Simulation summary

DFT-r2SCAN run on Al8 Co1 Y2 (P4/mmm) finished: mean atomic volume = 17.8 Å3/atom